{"formula": "BaPbHf₂O₆ (barium lead hafnium oxide)", "sg": "#146", "xc": "G0W0 from r2SCAN (with r2SCAN's spin-orbit coupling added)", "computed E_g^dir (G0W0+SOC) [eV]": 5.07, "computed E_g,dir − E_g (G0W0+SOC) [eV]": 0.03}
{"formula": "B₂AsP", "sg": "#65", "xc": "DFT-r2SCAN", "formation energy per atom [eV/atom]": -0.14}
{"formula": "KNaPb₄Bi₂Se₄S₄", "sg": "#10", "xc": "DFT-r2SCAN", "average volume per atom [Å^3/atom]": 28.1}
{"formula": "MnIn₃₀HfO₄₈ (manganese indium hafnium oxide)", "sg": "#148", "xc": "DFT-r2SCAN", "remark": "the magnetic order is undecided", "maximum local magnetic moment [μ_B]": 4.00, "μ_0M [T]": 0.05, "spin polarization ratio at the Fermi energy (absolute value) [%]": 84, "E(lowest non-FM order) − E(FM) [meV per magnetic atom]": 0.0}